Q: What does r2SCAN+rVV10 give for Y3MgAl2 [#164]?
A: The volume is 24.2 Å³/atom.